r2SCAN run on monoclinic AgAsS2 in C2/c, no. 15 finished: VBM-referenced center of mass of the occupied S 3p partial DOS = -3.03 eV
r2SCAN run on monoclinic InVSe3 in P21/m, no. 11 finished: VBM-referenced center of mass of the occupied Se 4p partial DOS = -2.99 eV
r2SCAN+rVV10 run on monoclinic CsEu2I5 in P21/c, no. 14 finished: VBM-referenced center of mass of the occupied I 5p partial DOS = -3.68 eV
r2SCAN+rVV10 run on triclinic Tl2AgAsSe4 in P1, no. 1 finished: VBM-referenced center of mass of the occupied As 4s partial DOS = -12.15 eV, As 4p electron count per atom (filled states) = 2.9, Se 4p electron count per atom (filled states) = 4.4, VBM-referenced center of mass of the occupied Se 4p partial DOS = -2.30 eV
r2SCAN+rVV10 run on cubic Fr2KInCl6 in Fm-3m, no. 225 finished: VBM-referenced center of mass of the occupied Cl 3p partial DOS = -0.89 eV
r2SCAN+rVV10 run on trigonal Pu3SeI7 in P3m1, no. 156 finished: VBM-referenced center of mass of the occupied I 5p partial DOS = -2.21 eV
r2SCAN+rVV10 run on CuGaTeSe in I212121 finished: VBM-referenced center of mass of the occupied Te 5s partial DOS = -11.80 eV, Te 5p electron count per atom (filled states) = 4.4, VBM-referenced center of mass of the occupied Te 5p partial DOS = -3.35 eV, Se 4p electron count per atom (filled states) = 4.6, VBM-referenced center of mass of the occupied Se 4p partial DOS = -3.95 eV
r2SCAN+rVV10 run on orthorhombic PuI3Br in Imma, no. 74 finished: VBM-referenced center of mass of the occupied Br 4p partial DOS = -2.76 eV
r2SCAN+rVV10 run on monoclinic Tl2ZnBr3Cl in P21/m, no. 11 finished: VBM-referenced center of mass of the occupied Br 4p partial DOS = -1.64 eV, Cl 3p electron count per atom (filled states) = 5.6, VBM-referenced center of mass of the occupied Cl 3p partial DOS = -2.06 eV
r2SCAN+rVV10 run on CeAg2HgCl8 in P2/m finished: VBM-referenced center of mass of the occupied Hg 5d partial DOS = -5.89 eV, Cl 3p electron count per atom (filled states) = 5.4, VBM-referenced center of mass of the occupied Cl 3p partial DOS = -2.48 eV
r2SCAN+rVV10 run on monoclinic Pb3CdI2Cl6 in C2/m, no. 12 finished: VBM-referenced center of mass of the occupied I 5p partial DOS = -1.24 eV, Cl 3p electron count per atom (filled states) = 5.5, VBM-referenced center of mass of the occupied Cl 3p partial DOS = -2.30 eV
r2SCAN+rVV10 run on trigonal CsBiCdI6 in P312, no. 149 finished: VBM-referenced center of mass of the occupied Cd 4d partial DOS = -7.47 eV, I 5p electron count per atom (filled states) = 5.5, VBM-referenced center of mass of the occupied I 5p partial DOS = -1.01 eV
r2SCAN+rVV10 run on orthorhombic KTlTe in Pnma, no. 62 finished: VBM-referenced center of mass of the occupied Te 5s partial DOS = -10.65 eV, Te 5p electron count per atom (filled states) = 4.7, VBM-referenced center of mass of the occupied Te 5p partial DOS = -2.00 eV
r2SCAN+rVV10 run on RbBiIn2I6 in R3 finished: VBM-referenced center of mass of the occupied In 5s partial DOS = -3.31 eV, In 5p electron count per atom (filled states) = 1.1, I 5p electron count per atom (filled states) = 5.3, VBM-referenced center of mass of the occupied I 5p partial DOS = -2.65 eV
r2SCAN+rVV10 run on monoclinic Tl3ScPu2S6 in C2/m, no. 12 finished: VBM-referenced center of mass of the occupied Pu 5f partial DOS = -0.62 eV, S 3p electron count per atom (filled states) = 4.6, VBM-referenced center of mass of the occupied S 3p partial DOS = -2.95 eV
r2SCAN run on BeSnAsP in Cc finished: VBM-referenced center of mass of the occupied As 4p partial DOS = -2.93 eV, P 3p electron count per atom (filled states) = 3.6, VBM-referenced center of mass of the occupied P 3p partial DOS = -3.23 eV
r2SCAN run on CdGeAsP in Cc finished: VBM-referenced center of mass of the occupied As 4s partial DOS = -10.80 eV, As 4p electron count per atom (filled states) = 3.9, VBM-referenced center of mass of the occupied As 4p partial DOS = -2.67 eV, P 3p electron count per atom (filled states) = 4.0, VBM-referenced center of mass of the occupied P 3p partial DOS = -3.02 eV
r2SCAN+rVV10 run on triclinic Li2HgGa2Br6 in P-1, no. 2 finished: VBM-referenced center of mass of the occupied Br 4p partial DOS = -2.39 eV
r2SCAN+rVV10 run on KIn2Br3 in I4/mmm finished: VBM-referenced center of mass of the occupied Br 4p partial DOS = -3.00 eV
r2SCAN+rVV10 run on orthorhombic RbTl2SnBr5 in Cmcm, no. 63 finished: VBM-referenced center of mass of the occupied Sn 5s partial DOS = -5.30 eV, Sn 5p electron count per atom (filled states) = 1.6, Br 4p electron count per atom (filled states) = 5.4, VBM-referenced center of mass of the occupied Br 4p partial DOS = -2.52 eV
r2SCAN+rVV10 run on orthorhombic Ca5In2Sb6 in Pbam, no. 55 finished: VBM-referenced center of mass of the occupied Sb 5p partial DOS = -2.20 eV
r2SCAN+rVV10 run on rhombohedral K3Tl5Br8 in R-3m, no. 166 finished: VBM-referenced center of mass of the occupied Br 4p partial DOS = -2.10 eV
r2SCAN run on monoclinic Ra2CeAg5S6 in C2/m, no. 12 finished: VBM-referenced center of mass of the occupied S 3p partial DOS = -3.35 eV
r2SCAN run on orthorhombic CaLuCuSeS2 in Cmcm, no. 63 finished: VBM-referenced center of mass of the occupied Se 4p partial DOS = -3.17 eV, S 3p electron count per atom (filled states) = 5.0, VBM-referenced center of mass of the occupied S 3p partial DOS = -3.14 eV